At the r²SCAN level, PtAu [Cmmm, no. 65] shows a unscreened plasma energy of free electrons of 7.62 eV, a least unscreened plasma energy over polarisations of 7.27 eV, a plasmonic quality −ε1/ε2 at 633 nm of 0.85, a sunlight absorbed by an opaque piece of 27 %, a daylight through a 10 nm film of 27 % and a width of hyperbolic range of 0.00 eV.
According to r²SCAN, Zr5C4O [Immm] has a unscreened plasma energy of free electrons of 4.48 eV, a least unscreened plasma energy over polarisations of 2.93 eV, a lowest plasmon of 16.38 eV, a sunlight absorbed by an opaque piece of 52 %, a daylight through a 10 nm film of 55 % and a width of hyperbolic range of 0.00 eV.
According to r²SCAN, CoIr [I41/amd, no. 141] has a unscreened plasma energy of free electrons of 5.68 eV, a least unscreened plasma energy over polarisations of 5.34 eV, a plasmonic quality −ε1/ε2 at 633 nm of 0.04, a sunlight absorbed by an opaque piece of 30 %, a daylight through a 10 nm film of 9 % and a width of hyperbolic range of 0.00 eV.
According to r²SCAN, Sr4Rh2Ga3 [C2/m, no. 12] has a unscreened plasma energy of free electrons of 3.00 eV, a least unscreened plasma energy over polarisations of 2.49 eV, a lowest plasmon of 10.77 eV, a plasmonic quality −ε1/ε2 at 633 nm of 0.47, a sunlight absorbed by an opaque piece of 45 % and a daylight through a 10 nm film of 43 %.
According to r²SCAN, SrCa3Pd [Amm2, no. 38] has a unscreened plasma energy of free electrons of 2.81 eV, a least unscreened plasma energy over polarisations of 2.53 eV, a lowest plasmon of 8.93 eV, a plasmonic quality −ε1/ε2 at 633 nm of 1.6, a sunlight absorbed by an opaque piece of 32 % and a daylight through a 10 nm film of 60 %.
At the r2SCAN+rVV10 level, Ba2Rh2SnSi [P4mm] shows a unscreened plasma energy of free electrons of 2.34 eV, a least unscreened plasma energy over polarisations of 1.50 eV, a lowest plasmon of 10.27 eV, a plasmonic quality −ε1/ε2 at 633 nm of 0.01, a sunlight absorbed by an opaque piece of 53 % and a daylight through a 10 nm film of 41 %.
According to r²SCAN, La2MgHf [P4/mmm] has a unscreened plasma energy of free electrons of 3.95 eV, a least unscreened plasma energy over polarisations of 2.99 eV, a lowest plasmon of 11.48 eV, a plasmonic quality −ε1/ε2 at 633 nm of 0.68, a sunlight absorbed by an opaque piece of 32 % and a daylight through a 10 nm film of 22 %.
According to r²SCAN, CaYCu2 [P4/mmm] has a unscreened plasma energy of free electrons of 5.09 eV, a least unscreened plasma energy over polarisations of 4.57 eV, a lowest plasmon of 10.07 eV, a plasmonic quality −ε1/ε2 at 633 nm of 0.49, a sunlight absorbed by an opaque piece of 38 % and a daylight through a 10 nm film of 50 %.
At the r²SCAN level, TiNbMn2 [P4/mmm, no. 123] shows a unscreened plasma energy of free electrons of 5.55 eV, a least unscreened plasma energy over polarisations of 5.47 eV, a lowest plasmon of 10.79 eV, a sunlight absorbed by an opaque piece of 42 %, a daylight through a 10 nm film of 12 % and a width of hyperbolic range of 0.00 eV.
At the r²SCAN level, Ca4PdPt [P4/mmm, no. 123] shows a unscreened plasma energy of free electrons of 2.73 eV, a least unscreened plasma energy over polarisations of 2.61 eV, a lowest plasmon of 4.67 eV, a width of clear window above plasmon of 0.00 eV, a plasmonic quality −ε1/ε2 at 633 nm of 0.77 and a sunlight absorbed by an opaque piece of 40 %.
At the r²SCAN level, Ca5In4Ga [P4/mmm, no. 123] shows a unscreened plasma energy of free electrons of 6.10 eV, a least unscreened plasma energy over polarisations of 6.04 eV, a lowest plasmon of 10.91 eV, a plasmonic quality −ε1/ε2 at 633 nm of 1.0, a sunlight absorbed by an opaque piece of 32 % and a daylight through a 10 nm film of 40 %.
According to r²SCAN, LaSc3 [Imm2, no. 44] has a unscreened plasma energy of free electrons of 2.17 eV, a least unscreened plasma energy over polarisations of 1.82 eV, a lowest plasmon of 11.94 eV, a plasmonic quality −ε1/ε2 at 633 nm of 0.31, a sunlight absorbed by an opaque piece of 36 % and a daylight through a 10 nm film of 21 %.
At the r²SCAN level, Sc2NiZn3 [R-3m, no. 166] shows a unscreened plasma energy of free electrons of 4.72 eV, a least unscreened plasma energy over polarisations of 4.55 eV, a lowest plasmon of 13.54 eV, a plasmonic quality −ε1/ε2 at 633 nm of 0.27, a sunlight absorbed by an opaque piece of 39 % and a daylight through a 10 nm film of 27 %.
At the r²SCAN level, PrPtSn [P-62m, no. 189] shows a unscreened plasma energy of free electrons of 2.45 eV, a least unscreened plasma energy over polarisations of 1.95 eV, a lowest plasmon of 13.64 eV, a sunlight absorbed by an opaque piece of 48 %, a daylight through a 10 nm film of 24 % and a width of hyperbolic range of 0.00 eV.
At the r²SCAN level, La3Ni2Ag4 [C2/m, no. 12] shows a unscreened plasma energy of free electrons of 3.31 eV, a least unscreened plasma energy over polarisations of 3.03 eV, a lowest plasmon of 10.61 eV, a plasmonic quality −ε1/ε2 at 633 nm of 0.29, a sunlight absorbed by an opaque piece of 40 % and a daylight through a 10 nm film of 29 %.
According to r²SCAN, Ta2MoCr [P4/mmm, no. 123] has a unscreened plasma energy of free electrons of 6.07 eV, a least unscreened plasma energy over polarisations of 4.86 eV, a lowest plasmon of 15.02 eV, a sunlight absorbed by an opaque piece of 37 %, a daylight through a 10 nm film of 21 % and a width of hyperbolic range of 0.00 eV.
At the r²SCAN level, ScAu2Ga [P63/mmc, no. 194] shows a unscreened plasma energy of free electrons of 4.41 eV, a least unscreened plasma energy over polarisations of 3.22 eV, a lowest plasmon of 12.21 eV, a sunlight absorbed by an opaque piece of 44 %, a daylight through a 10 nm film of 31 % and a width of hyperbolic range of 0.00 eV.
According to r²SCAN, Y2Ni4AuAs3 [P-4m2, no. 115] has a unscreened plasma energy of free electrons of 3.85 eV, a least unscreened plasma energy over polarisations of 2.85 eV, a lowest plasmon of 15.90 eV, a sunlight absorbed by an opaque piece of 45 %, a daylight through a 10 nm film of 30 % and a width of hyperbolic range of 0.00 eV.
According to r²SCAN, RhInGa [Pnma, no. 62] has a unscreened plasma energy of free electrons of 4.85 eV, a least unscreened plasma energy over polarisations of 3.99 eV, a lowest plasmon of 14.69 eV, a sunlight absorbed by an opaque piece of 46 %, a daylight through a 10 nm film of 25 % and a width of hyperbolic range of 0.00 eV.
According to r²SCAN, CaAuAl [P4/nmm] has a unscreened plasma energy of free electrons of 5.33 eV, a least unscreened plasma energy over polarisations of 2.56 eV, a lowest plasmon of 9.10 eV, a sunlight absorbed by an opaque piece of 37 %, a daylight through a 10 nm film of 22 % and a width of hyperbolic range of 0.38 eV.
According to r²SCAN, TiCoIrGe [I-4m2, no. 119] has a unscreened plasma energy of free electrons of 2.47 eV, a least unscreened plasma energy over polarisations of 1.66 eV, a lowest plasmon of 19.75 eV, a sunlight absorbed by an opaque piece of 44 %, a daylight through a 10 nm film of 16 % and a width of hyperbolic range of 0.00 eV.
According to r²SCAN, BaHf2N3 [Immm, no. 71] has a unscreened plasma energy of free electrons of 3.17 eV, a least unscreened plasma energy over polarisations of 2.69 eV, a lowest plasmon of 13.22 eV, a sunlight absorbed by an opaque piece of 69 %, a daylight through a 10 nm film of 70 % and a width of hyperbolic range of 0.00 eV.
According to r²SCAN, Ca5ScAu6 [Cmmm, no. 65] has a unscreened plasma energy of free electrons of 5.33 eV, a least unscreened plasma energy over polarisations of 4.83 eV, a lowest plasmon of 10.92 eV, a plasmonic quality −ε1/ε2 at 633 nm of 1.1, a sunlight absorbed by an opaque piece of 32 % and a daylight through a 10 nm film of 53 %.
According to r²SCAN, Pd3CuSb [P21/m] has a unscreened plasma energy of free electrons of 4.38 eV, a least unscreened plasma energy over polarisations of 3.75 eV, a lowest plasmon of 13.57 eV, a plasmonic quality −ε1/ε2 at 633 nm of 0.36, a sunlight absorbed by an opaque piece of 38 % and a daylight through a 10 nm film of 28 %.
According to r²SCAN, Y3Mg [P4/mmm, no. 123] has a unscreened plasma energy of free electrons of 2.36 eV, a least unscreened plasma energy over polarisations of 2.11 eV, a lowest plasmon of 11.69 eV, a plasmonic quality −ε1/ε2 at 633 nm of 0.04, a sunlight absorbed by an opaque piece of 45 % and a daylight through a 10 nm film of 30 %.
At the r²SCAN level, Ti2MoSn [P4/mmm, no. 123] shows a unscreened plasma energy of free electrons of 3.36 eV, a least unscreened plasma energy over polarisations of 3.23 eV, a lowest plasmon of 14.80 eV, a sunlight absorbed by an opaque piece of 44 %, a daylight through a 10 nm film of 16 % and a width of hyperbolic range of 0.00 eV.
At the r²SCAN level, YMg8Ni4 [I4/mmm, no. 139] shows a unscreened plasma energy of free electrons of 3.83 eV, a least unscreened plasma energy over polarisations of 3.31 eV, a lowest plasmon of 12.21 eV, a plasmonic quality −ε1/ε2 at 633 nm of 0.23, a sunlight absorbed by an opaque piece of 33 % and a daylight through a 10 nm film of 24 %.
At the r²SCAN level, SrMg2AuGa [I4mm] shows a unscreened plasma energy of free electrons of 5.70 eV, a least unscreened plasma energy over polarisations of 5.51 eV, a lowest plasmon of 10.99 eV, a plasmonic quality −ε1/ε2 at 633 nm of 0.79, a sunlight absorbed by an opaque piece of 30 % and a daylight through a 10 nm film of 32 %.
At the r2SCAN+rVV10 level, BaCuSb2 [P4/nmm] shows a unscreened plasma energy of free electrons of 4.81 eV, a least unscreened plasma energy over polarisations of 1.07 eV, a lowest plasmon of 2.24 eV, a width of clear window above plasmon of 0.00 eV, a sunlight absorbed by an opaque piece of 46 % and a daylight through a 10 nm film of 61 %.
According to r²SCAN, Sr2Au4Ga3Sn [P-4m2, no. 115] has a unscreened plasma energy of free electrons of 5.08 eV, a least unscreened plasma energy over polarisations of 3.38 eV, a lowest plasmon of 11.72 eV, a plasmonic quality −ε1/ε2 at 633 nm of 0.71, a sunlight absorbed by an opaque piece of 32 % and a daylight through a 10 nm film of 28 %.
At the r²SCAN level, RhPdSn6 [C2/m, no. 12] shows a unscreened plasma energy of free electrons of 4.19 eV, a lowest plasmon of 13.62 eV, a plasmonic quality −ε1/ε2 at 633 nm of 0.49, a sunlight absorbed by an opaque piece of 30 %, a daylight through a 10 nm film of 19 % and a width of hyperbolic range of 0.00 eV.
At the r²SCAN level, La2Au4Ge3Bi [P-4m2, no. 115] shows a unscreened plasma energy of free electrons of 3.43 eV, a least unscreened plasma energy over polarisations of 2.42 eV, a lowest plasmon of 12.32 eV, a plasmonic quality −ε1/ε2 at 633 nm of 0.08, a sunlight absorbed by an opaque piece of 41 % and a daylight through a 10 nm film of 22 %.